crystal, system, method, remark, result
clean TiN(100) surface, "Br atom (in Br3Si; bonded to Si, and to Ti of the surface; one of 2 alike) of reacted SiBr4 (split into Br3Si (on Ti) and Br (on Ti)), θ = 0.86 nm⁻²", r2SCAN ΔSCF on r2SCAN+rVV10 geometries, "its lab check passed, but had no case like this; other products may be lower", "Br 3d5/2 core-level binding energy (CLBE, Fermi-level reference, aligned to one measured peak) 69.92 eV"
clean anatase TiO2(101) surface, "Br atom (bonded to H, and to Ti of the surface) of intact adsorbed HBr, θ = 0.86 nm⁻²", PBEsol ΔSCF on r2SCAN+rVV10 geometries, "its lab check passed, but had no case like this; at best metastable, as a reacted form is lower", BE(Br 3d5/2) relative to E_vac of the surface prior to adsorption (single-line experimental calibration) 76.68 eV